compound  space group  functional  result
ZnCuZr₂  P4/mmm, #123  DFT-r2SCAN  EFG Vzz (Zr) -1.02 ×10²¹ V/m²; (Vxx − Vyy)/Vzz at the Zr site 0.00; absolute value of the nuclear quadrupole coupling constant of zirconium 4.36 MHz; highest ν_NQR(Zr) 1.31 MHz; EFG Vzz (Cu) -1.86 ×10²¹ V/m²; (Vxx − Vyy)/Vzz at the Cu site 0.00
GaFe₂MoN  P4/mmm, #123  DFT-r2SCAN  EFG Vzz (Ga) 6.21 ×10²¹ V/m²; (Vxx − Vyy)/Vzz at the Ga site 0.00; absolute value of the nuclear quadrupole coupling constant of gallium 25.7 MHz; highest ν_NQR(Ga) 12.8 MHz; EFG Vzz (N) -2.17 ×10²¹ V/m²; (Vxx − Vyy)/Vzz at the N site 0.00
Ga₄Cu₆Sc  P6̄m2, #187  DFT-r2SCAN  EFG Vzz (Sc) -1.19 ×10²¹ V/m²; (Vxx − Vyy)/Vzz at the Sc site 0.00; absolute value of the nuclear quadrupole coupling constant of scandium 6.31 MHz; highest ν_NQR(Sc) 1.35 MHz
InZn₂Th₂  Cmmm, #65  DFT-r2SCAN  EFG Vzz (Th) 8.11 ×10²¹ V/m²; (Vxx − Vyy)/Vzz at the Th site 0.88; absolute value of the nuclear quadrupole coupling constant of thorium 610 MHz; highest ν_NQR(Th) 164 MHz; EFG Vzz (Zn) -2.37 ×10²¹ V/m²; (Vxx − Vyy)/Vzz at the Zn site 0.88
Rh₃Ca₂Si  R3̄m, #166  DFT-r2SCAN  EFG Vzz (Si) -3.42 ×10²¹ V/m²; (Vxx − Vyy)/Vzz at the Si site 0.00
Al₄CuRhSr₂  Amm2, #38  DFT-r2SCAN  EFG Vzz (Rh) 7.25 ×10²¹ V/m²; (Vxx − Vyy)/Vzz at the Rh site 0.32; EFG Vzz (Cu) -2.36 ×10²¹ V/m²; (Vxx − Vyy)/Vzz at the Cu site 0.85; absolute value of the nuclear quadrupole coupling constant of copper 12.6 MHz; highest ν_NQR(Cu) 7.01 MHz
V₂TaSb  P4₂/mmc, #131  DFT-r2SCAN  EFG Vzz (Ta) -5.13 ×10²¹ V/m²; (Vxx − Vyy)/Vzz at the Ta site 0.09; absolute value of the nuclear quadrupole coupling constant of tantalum 393 MHz; highest ν_NQR(Ta) 84.2 MHz; EFG Vzz (V) -2.47 ×10²¹ V/m²; (Vxx − Vyy)/Vzz at the V site 0.99
ZnPd₄Mg₃  I4/mmm, #139  DFT-r2SCAN  EFG Vzz (Pd) 2.09 ×10²¹ V/m²; (Vxx − Vyy)/Vzz at the Pd site 0.23; absolute value of the nuclear quadrupole coupling constant of palladium 33.3 MHz; highest ν_NQR(Pd) 9.89 MHz; EFG Vzz (Zn) 1.02 ×10²¹ V/m²; (Vxx − Vyy)/Vzz at the Zn site 0.00
Rb4KTl3Cl8  R-3m  r2SCAN+rVV10  EFG Vzz (K) 0.27 ×10²¹ V/m²; (Vxx − Vyy)/Vzz at the K site 0.00; absolute value of the nuclear quadrupole coupling constant of potassium 0.390 MHz; highest ν_NQR(K) 0.195 MHz; EFG Vzz (Tl) 1.05 ×10²¹ V/m²; (Vxx − Vyy)/Vzz at the Tl site 0.88
Tl2PbHg2Se4  C2/m  r2SCAN+rVV10  EFG Vzz (Tl) -3.46 ×10²¹ V/m²; (Vxx − Vyy)/Vzz at the Tl site 0.52; EFG Vzz (Pb) 23.0 ×10²¹ V/m²; (Vxx − Vyy)/Vzz at the Pb site 0.05
K2LaSbTe4  P2/m  r2SCAN+rVV10  EFG Vzz (La) 3.11 ×10²¹ V/m²; (Vxx − Vyy)/Vzz at the La site 0.60; absolute value of the nuclear quadrupole coupling constant of lanthanum 15.5 MHz; highest ν_NQR(La) 3.20 MHz; EFG Vzz (Sb) 2.56 ×10²¹ V/m²; (Vxx − Vyy)/Vzz at the Sb site 0.98
SmOs2Si2  I4/mmm  DFT-r2SCAN  EFG Vzz (Si) 2.21 ×10²¹ V/m²; (Vxx − Vyy)/Vzz at the Si site 0.00
Al₂Cu₂PtPdZr₂  P4̄m2, #115  DFT-r2SCAN  EFG Vzz (Zr) -1.56 ×10²¹ V/m²; (Vxx − Vyy)/Vzz at the Zr site 0.95; absolute value of the nuclear quadrupole coupling constant of zirconium 6.64 MHz; highest ν_NQR(Zr) 1.77 MHz; EFG Vzz (Pd) 0.00 ×10²¹ V/m²; EFG Vzz (Al) -0.11 ×10²¹ V/m²
AuSc₃C  I4/mcm, #140  DFT-r2SCAN  EFG Vzz (C) -0.01 ×10²¹ V/m²
K4Ce3InSe8  R-3m  r2SCAN+rVV10  EFG Vzz (In) -0.17 ×10²¹ V/m²; (Vxx − Vyy)/Vzz at the In site 0.00; absolute value of the nuclear quadrupole coupling constant of indium 3.26 MHz; highest ν_NQR(In) 0.543 MHz
MgFeVMo3O14  P21  r2SCAN+U  EFG Vzz (V) 3.98 ×10²¹ V/m²; (Vxx − Vyy)/Vzz at the V site 0.29; absolute value of the nuclear quadrupole coupling constant of vanadium 5.01 MHz; highest ν_NQR(V) 1.06 MHz
Fe₃CrW₂  R3̄m, #166  DFT-r2SCAN  EFG Vzz (W) 2.16 ×10²¹ V/m²; (Vxx − Vyy)/Vzz at the W site 0.00; EFG Vzz (Cr) -0.58 ×10²¹ V/m²; (Vxx − Vyy)/Vzz at the Cr site 0.00; absolute value of the nuclear quadrupole coupling constant of chromium 2.09 MHz; highest ν_NQR(Cr) 1.05 MHz
GaNbY  P4/nmm, #129  DFT-r2SCAN  EFG Vzz (Ga) -1.79 ×10²¹ V/m²; (Vxx − Vyy)/Vzz at the Ga site 0.00; absolute value of the nuclear quadrupole coupling constant of gallium 7.41 MHz; highest ν_NQR(Ga) 3.70 MHz
Al₈Zr₃Y  R3m, #160  DFT-r2SCAN  EFG Vzz (Y) -0.73 ×10²¹ V/m²; (Vxx − Vyy)/Vzz at the Y site 0.00
Ni₁₂TbB₆  R3̄m, #166  DFT-r2SCAN  EFG Vzz (B) 0.60 ×10²¹ V/m²; (Vxx − Vyy)/Vzz at the B site 0.47; absolute value of the nuclear quadrupole coupling constant of boron 0.584 MHz; highest ν_NQR(B) 0.303 MHz
titanium ditelluride (TiTe₂)  R3̄m, #166  r2SCAN+rVV10  EFG Vzz (Ti) -2.85 ×10²¹ V/m²; (Vxx − Vyy)/Vzz at the Ti site 0.00; absolute value of the nuclear quadrupole coupling constant of titanium 17.0 MHz; highest ν_NQR(Ti) 3.65 MHz; EFG Vzz (Te) -12.4 ×10²¹ V/m²; (Vxx − Vyy)/Vzz at the Te site 0.00
C₁₆H₁₅NO₃S₂  P1̄, #2  r2SCAN+rVV10  EFG Vzz (N) -10.2 ×10²¹ V/m²; (Vxx − Vyy)/Vzz at the N site 0.33; absolute value of the nuclear quadrupole coupling constant of nitrogen 5.06 MHz; highest ν_NQR(N) 4.21 MHz
Ca₄H₆O  P4₂/nmc, #137  DFT-r2SCAN  EFG Vzz (Ca) -4.13 ×10²¹ V/m²; (Vxx − Vyy)/Vzz at the Ca site 0.12; absolute value of the nuclear quadrupole coupling constant of calcium 4.08 MHz; highest ν_NQR(Ca) 0.873 MHz; EFG Vzz (O) 1.30 ×10²¹ V/m²; (Vxx − Vyy)/Vzz at the O site 0.00
Be₁₃Nd  Fm3̄c, #226  DFT-r2SCAN  EFG Vzz (Nd) 0.00 ×10²¹ V/m²